First-principles data

Crystal & Symmetry & Case & Theory & Remark & Result & experimental value \\
\hline
W5Ru3 & P-4m2 & - & PET-MAD-S 1.6 (machine-learned potential) & - & bulk modulus B0 293 GPa & - \\
monoclinic ZnCdP4 & Pc & - & PBEsol & - & G_Hill 35.92 GPa; modulus of elasticity (Hill average) 91.87 GPa; highest zone-center phonon frequency of the computed cell 463.5 cm^-1; ΔH_mix relative to CdP2 (Pna21) and ZnP2 (Pna21) 13.97 meV per atom; Poisson's ratio (Voigt–Reuss–Hill average) 0.279; polycrystalline longitudinal sound velocity 5.426 km/s & - \\
tetragonal TiRh2Li & P4/mmm & - & HSE06 & - & θD from elastic constants 411.9 K & - \\
monoclinic Zn2Cd3S3Te2 & C2 & - & PET-OMAD-S (machine-learned potential) & - & G_Hill 20.22 GPa; modulus of elasticity (Hill average) 54.00 GPa; highest zone-center phonon frequency of the computed cell 292.2 cm^-1; ΔH_mix relative to Zn5S3Te2 (C2) and Cd5S3Te2 (C2) 6.279 meV per atom; Poisson's ratio (Voigt–Reuss–Hill average) 0.335; polycrystalline longitudinal sound velocity 3.913 km/s & - \\
rhombohedral LuZn3InO6 & R3m & - & SevenNet-l3i5+D3(BJ) (machine-learned potential) & - & ΔEf -1.91 eV atom⁻¹ & - \\
rhombohedral Cd4HgS4Se & R3m & - & Stillinger-Weber (force field) & without LO-TO splitting & top zone-centre optical mode 377 cm^-1 & - \\
La4Pd3O8 & I4/mmm & - & PBEsol & - & volume per atom 14.3 Å3/atom & - \\
monoclinic Hf2Zr2Se3S2Te3 & Pm & - & HSE06+D3(BJ) & doubtful: the cell and its end members may not have kept one structure & ΔH_mix relative to Hf2Zr2S5Te3 (Pm) and Hf2Zr2Se5Te3 (Pm) 2.981 meV per atom & - \\
hexagonal Mn2N & P63/mmc & P = 4 GPa & PBEsol & - & softest optical mode frequency at q = 0 (negative if unstable) 170.5 cm^-1 & - \\
tetragonal BaRaTe6 & P-4 & - & WC & doubtful & direction-averaged hole mass mh (harmonic mean) 0.500 m₀ & - \\
tetragonal BaPbF4 & P4/mmm & - & SG4 & - & volume per atom 18.3 Å3/atom & - \\
tetragonal ZrCuGe & P4/nmm & - & HSE06 & - & calculated band gap 0.00 eV & - \\
In2Ga3N3As2 & R3m & - & PBEsol & - & bulk modulus B0 96 GPa & - \\
trigonal Ti2S3Te & P3m1 & - & rVV10 & - & volume per atom 22.0 Å3/atom & - \\
Ti2CN & P63/mmc & - & PBEsol & - & calculated band gap 0.00 eV & - \\
tetragonal WCu & P4/mmm & - & r²SCAN+rVV10 & - & DOS within ~0.2 eV of EF 0.652 states/eV per atom; ⟨vF⟩ 5.209 10⁵ m/s; intraband plasma frequency ωp (isotropic average) 6.827 eV; in-plane Drude plasma frequency 7.512 eV; c-axis unscreened plasma energy 5.194 eV; ⟨ρλ⟩ (orientational average) 7.617 10⁻¹⁶ Ω m² & - \\
hexagonal Zr2VC & P-6m2 & - & SevenNet-0 (machine-learned potential) & - & softest optical mode frequency at q = 0 (negative if unstable) 27.00 cm^-1 & - \\
CsK2BiO4 & I-42m & at 5 GPa & PBEsol & - & volume per atom 19.5 Å3/atom & - \\
ScGa2Al2N5 & R3m & +0.5% biaxial strain in the (0001) plane & SCAN & - & calculated band gap 2.93 eV & - \\
rhombohedral Cd2Zn3S2Se3 & R3m & - & PET-OMat-S (machine-learned potential) & without LO-TO splitting & top zone-centre optical mode 306 cm^-1 & - \\
NiAs-type BaO & P63/mmc & -2.4% uniaxial strain along [1-100] & SG4 & - & calculated minimum direct band gap 2.417 eV & unstrained BaO (NaCl type, Fm-3m): smallest direct gap = 3.98 eV (single crystal, 2 K, direct gap at X point) \\
monoclinic InGaAlP3 & Cc & - & PBE0 & - & calculated minimum direct band gap 3.215 eV & - \\
tetragonal TiTa2Sb & P42/mmc & - & SevenNet-0 (machine-learned potential) & - & volume per atom 18.4 Å3/atom & - \\
tetragonal TiSiC2 & P-4m2 & P = 4.5 GPa & PBEsol+DMFT & - & largest persistent d-electron local moment in the paramagnet 0.047 μ_B; largest instantaneous d-electron local moment 1.443 μ_B & - \\